DFT-PBE run on HfNb4C5 [R-3m], +1.2% biaxial strain in the (0001) plane (remark: doubtful) finished: average DOS within approximately ±0.2 eV of the Fermi level = 0.247 states/eV per atom
DFT-PBE run on δ-WN [P-6m2, no. 187], (0001) biaxial strain, ε = +3% finished: average DOS within approximately ±0.2 eV of the Fermi level = 0.533 states/eV per atom, average Fermi velocity = 6.651 10⁵ m/s, energy relative to the unstrained structure = 33.15 meV atom⁻¹, average in-plane stress (tensile positive) = 16.17 GPa